- CF2C(O)O adsorbed on Ir(111) already carrying 5.8 O adatoms per square nanometre, in-plane cell area 1.03 nm²: rev-vdW-DF2 (remark: this method missed its lab check on clean surfaces) formation energy with H2O(g), CH4(g), HF(g) and H2(g) as reference species 4.27 eV, ΔE_ads relative to the clean surface (positive = weaker adsorption) 0.28 eV
- wz-ZnO with a cation-site Ca concentration of 25%, (0001) film, +3% biaxial strain, one Zn36Ca12O48 SQS: r2SCAN+rVV10 V per cation 25.95 Å^3, axial ratio c/a 1.432, ⟨u⟩ 0.4170, σ∥ (mean in-plane stress, tensile positive) 4.1 GPa
- gaseous Cr(CO)4(NH3), name: amminetetracarbonylchromium: PBE0-D3(BJ)//ωB97X-D3(BJ) (remark: not checked against measurements) vertical electron affinity (VEA) 0.97 eV, adiabatic electron affinity 1.21 eV, negative-ion vertical detachment energy 1.54 eV
- a single Co adatom on bare rutile TiO2(110): r2SCAN+rVV10 (remark: the adatom is metastable, as it's lower once it enters or rearranges the surface; may depend on the cell and k-mesh; depends on the slab's thickness) nearest-neighbor O distance at the lowest-energy site 1.87 angstrom, height h at the preferred adsorption site, above the top atom of the clean surface 0.79 angstrom, net atomic charge from Bader analysis at the most stable site 0.97 e, unsigned Hirshfeld spin moment of the adatom in its ground-state adsorption site 2.01 Bohr magnetons
- breaking of the Ti-O bond by HF(aq) in titanium silicate modeled as the cluster Ti(OH)3-OSi(OH)3, pathway with the entering group first bound to the metal, at 1 M etchant with 3 more explicit waters: ωB97M-V/C-PCM//B3LYP-D4 (remark: this method missed its lab check; includes the metal's uptake of water; the metal may hold too few waters; forms with a further bridge, which can be much lower, were left out) reactant-complex free energy at 25 °C, referenced to the free reactants -9.8 kJ mol⁻¹, free energy of the Ti–F bond-forming transition state TS1 relative to the isolated reactants at 25 °C 1.3 kJ mol⁻¹, relative Gibbs energy of intermediate 1 (bond intact, new group other than H2O on the metal center, 25 °C, separated reactants = 0) -50.3 kJ mol⁻¹, Gibbs free energy of the second intermediate (bond intact, new non-water ligand on the metal) relative to the separated reactants at 25 °C -9.5 kJ mol⁻¹, relative Gibbs energy of TS3 (Ti-O scission, 25 °C, separated reactants = 0) 2.9 kJ mol⁻¹
- a Si vacancy near the interface of HfO2/SiO2 on Si(110), 2.7 Å into the Si from interface 4, the lower (110) face of Si against SiO2, at a site bonded to 4 Si: HSE (remark: one site in one model; a nearby site is lower; a lower state of another sort isn't counted; not converged with the cell's size; this method missed its lab check) effective correlation energy U_eff at charge state +1 0.37 eV, effective correlation energy U_eff at charge state 0 0.31 eV
- free-standing (001) slab of monoclinic (P21/c) Hf0.5Zr0.5O2 with 6 cation layers, Hf and Zr alternating by plane, 2×1 in-plane cell, bare surfaces, substitutional Dy on Hf (2) and O vacancies (1) per 53 Å² cell, dopants in the middle of the film: PBEsol on r2SCAN+rVV10 geometries (remark: not checked against measurements) solution energy per Dy, taking up bixbyite Dy2O3 and giving off monoclinic HfO2 0.543 eV per Dy
- N-doped Pca2₁ HfO2 with N substituting on 3.12% of the anion sublattice and compensating O vacancies on 1.56% of O sites, biaxially strained (-2%) (111) film, Hf32O61N2 cell, single-domain polarization reversal passing through the tetragonal phase: HSE06 on r2SCAN+rVV10 geometries (remark: the tetragonal structure is distorted) theoretical band gap (at the transition state) 5.10 eV
- substitutional Si on Ir sites at the IrAl(110)/TaN(0001) interface (WC-type TaN, Ta-terminated), 1 solute per 1.14 nm², 9:16 surface unit cell match, twist angle 5.9°, TaN strain -0.4% and -4.2%: r²SCAN (remark: not checked against measurements; an idealized interface, with no sites tried inside the TaN; the host has moments that may be an artifact; the conductor would break within itself first) substitutional-solute segregation energy to the IrAl fracture surface from bulk IrAl (negative for favorable segregation) -2.13 eV
- zinc-blende GeSi in F-43m, cubic, cobalt interstitial, an ordered alloy, charge 0, spin 3/2, about Td symmetry, nucleus: Co with 4 Si at 2.44 to 2.45 Å and 6 Ge at 2.80 to 2.81 Å, part of the defect and with the most spin: HSE (remark: transition-metal guests' couplings missed their lab check; the orbital term is left out, and may be large) one-third of the trace of the ⁵⁹Co hyperfine tensor 281 MHz, ⁵⁹Co anisotropic HFCC T (A∥ = a_iso + 2T) 0.00 MHz
- monoclinic hafnium oxide, aluminum substitutional on hafnium neighboring a niobium substitutional on hafnium, charge -1, spin 1/2, about C1 symmetry, nucleus: O with 1 Al at 2.10 Å, 2 Hf at 2.15 to 2.35 Å and 1 Nb at 2.24 Å, 2.24 Å from the atom with the most spin: DD-PBE0 on HSE06 geometries (remark: the sign means little, as η is near 1) electric quadrupole interaction constant eQV_zz/h of O-17 1.55 MHz
- a 5-atom In cluster on bare GaAs(110), unreacted with the surface: r2SCAN+rVV10 (remark: this method missed its lab check; a larger cell may hold a lower, longer shape; the program warned about an electronic state; the flat form isn't level) ΔE(upright or heaped − flat-lying) -0.29 eV
- otherwise clean GaN(10-10), with one Sc atom in the nearest like top site that isn't bonded to the site, reaction H* + H* → H2(g) (recombinative desorption) at two bonded surface atoms (Ga-H and N-H), 1.32 nm² cell: transition-state theory on ωB97M-V//r2SCAN+rVV10 (remark: r2SCAN+rVV10 missed its lab check on barriers) base-10 logarithm of the barrier-crossing rate constant in s⁻¹ at 700 °C 0.4, base-10 logarithm of the barrier-crossing rate constant in s⁻¹ at 900 °C 2.7, base-10 logarithm of the barrier-crossing rate constant in s⁻¹ at 1100 °C 4.3
- SiGe (F-43m) with Zn on 3.12% of the Ge sites (7.3×10²⁰ cm⁻³), ordered alloy, periodic array of neutral dopants, at the undoped r2SCAN lattice, no spin-orbit coupling: TASK on r2SCAN geometries (remark: not checked against measurements) theoretical host Eg without dopants 1.106 eV
- bixbyite In2O3 in Ia-3, Si on In's site next to Zn on In's site, charge +1, spin 1/2, on the In site with 6 O at a mean 2.19 Å and the In site with 6 O at a mean 2.19 Å, about C1 symmetry, nucleus: In with 5 O at 2.09 to 2.19 Å, 4.31 Å from the atom with the most spin: HSE (remark: a lower, rearranged state exists; the isotropic part lacks core polarization) A(¹¹⁵In) principal value (smallest in magnitude) -16.9 MHz, A(¹¹⁵In) principal value (second largest in magnitude) -17.6 MHz, largest-magnitude principal component of the indium-115 hyperfine interaction -18.1 MHz
- adsorbate-free amorphous Al2O3, etch step (*Cl)(*O)(*OH)2AlCl2 → the surface without it + AlCl3(g) (AlCl3 leaving; once the site has reacted with 3 HCl), at the Al that starts bonded to O at 1.87, O at 1.94, O at 1.99, Cl at 2.25, Cl at 2.35 and Cl at 2.43 Å, whose 1.94 Å bond breaks, whose 1.87 Å bond breaks, whose 1.99 Å bond breaks, 1.11 nm² cell: r2SCAN+rVV10 (remark: one patch of a glass that a learned potential made) highest occupied orbital energy of the initial slab on the absolute vacuum scale -7.68 eV, pre-reaction lowest unoccupied energy level of the slab with respect to vacuum -3.85 eV, position of the slab's highest occupied electronic level after the step and loss of any gaseous product (vacuum level set to zero) -6.79 eV, E_LUMO of the reacted slab (E_vac = 0, any gas product removed) -2.55 eV
- In-Ga-Zn oxide (amorphous, 3:1:1 metal atomic ratio), In atom (with a share of the trapped electrons; neighbours O at 2.16, 2.18, 2.31 and 2.57 Å; nearest metal Zn at 2.68 Å; 2.62 Å from the defect) at an O vacancy holding one H (charge -1; as H on metal; the missing O was bonded to 2 In and 2 Zn; nearest metals Zn at 1.8 Å, Zn at 1.9 Å, In at 2.1 Å, In at 2.6 Å and Zn at 3.7 Å): LAK on r2SCAN geometries (remark: such values missed their lab check, which had only other elements; a learned potential made the glass; it may ionize in a larger cell; metals trap two of the electrons, and in HSE06 such forms are almost never as stable as charge +1) indium-115 quadrupolar coupling C_Q -292 MHz, electric field gradient asymmetry parameter 0.64
- amorphous InGaZnO4 (cooled at 3 K/ps), In atom (bonded to 5 O; 3.70 Å from the defect) at an O vacancy holding one H (charge +1; as H on metal; the missing O was bonded to 2 In and 2 Zn; nearest metals Zn at 1.9 Å, In at 2.0 Å, Zn at 2.3 Å, In at 2.4 Å and Ga at 3.4 Å): r²SCAN (remark: such values missed their lab check, which had only other elements; a learned potential made the glass) indium-115 quadrupolar coupling C_Q -254 MHz, electric field gradient asymmetry parameter 0.54
- Q³ α-cristobalite SiO2(101) surface (4.9 SiOH nm⁻²), band of the Si-O stretch of OH bonded to Si (mixed with the motion of the slab's own bonds; 4 modes per cell) at the reacting site after the step In-O-H* + HfCl4 → In-O-HfCl3* + HCl (earlier: InMe3 binds at O-H and loses Me as CH4, then H2O replaces the grafted group's Me with OH, releasing CH4 (twice)), in-plane cell area of 1.6 nm²: GGA-PBEsol (remark: not checked against measurements; another conformer than in r2SCAN+rVV10; the product may have lower forms; rough, from few k-points) IR intensity per cell summed over both in-plane directions 270 km/mol
- amorphous Ga-Zn oxide (Ga:Zn = 1:2), O atom (neighbours Ga at 1.83 Å (which has 4 O), Zn at 1.84 Å (4 O), Zn at 1.94 Å (5 O)), defect-free, quenched sample 3, 1 eV broadening, energy scale calibrated to ZnO's measured peak: LAK with a full core hole on r2SCAN geometries (remark: such values missed their lab check; a learned potential made the glass) photon energy at which the O K-edge absorption cross section first reaches 0.25 Mb 531.92 eV, spectral centroid Ec of the oxygen K-edge absorption in the range 528 to 548 eV 538.74 eV, oxygen K-edge absorption peak energy (1st of 3 peaks) 535.5 eV, O K-edge absorption peak energy (2nd of 3 peaks) 537.1 eV, O K-edge XAS peak energy E_peak (3rd of 3) 542.1 eV
- InSb (F-43m) with S on 3.12% of the Sb sites (4.5×10²⁰ cm⁻³), periodic array of neutral dopants, at the undoped r2SCAN+rVV10 lattice, no spin-orbit coupling: TASK on r2SCAN geometries (remark: the same calculation in HSE06 missed its lab check; the Fermi level is uncertain; the sampled k-points may miss some valleys) Fermi energy measured from the top of the valence band 1.341 eV, shift of the absorption edge to higher energy 1.033 eV
- gas-phase protolysis Ni(EtCp)2 + HI → Ni(EtCp)I + EtCpH, EtCpH: 1-ethylcyclopentadiene: transition-state theory with Eckart tunneling on PW6B95-D3(BJ)//ωB97X-D3(BJ) (remark: the same calculation in ωB97M-V missed its lab check on rates) log10 k_HPL at 100 °C (k in cm³/molecule/s) -20.2, log10 k_HPL at 200 °C (k in cm³/molecule/s) -19.0, log10 k_HPL at 300 °C (k in cm³/molecule/s) -18.1, log10 k_HPL at 400 °C (k in cm³/molecule/s) -17.4
- S on O's site near the interface of amorphous Al2O3 on monolayer MoS2, 6.6 Å into the amorphous Al2O3 from interface 1, at a site bonded to 3 Al: HSE06+D3(BJ) (remark: one site in one model) net spin moment, q = +1 1 Bohr magnetons, d_min of the S atom (bond to Al, q = +1) 2.206 angstrom, intrinsic atomic orbital (IAO) partial charge of S in charge state +1 -0.02 e, Hirshfeld spin population of the most spin-polarized atom, S, charge state +1 0.56 Bohr magnetons
- an NbOI2-type monolayer of TiOI2, uniform polarization reversal at fixed lattice: HSE06 on r2SCAN+rVV10 geometries (remark: not checked against measurements; not at this method's own saddle) ferroelectric switching barrier 166.26 meV per 8-atom cell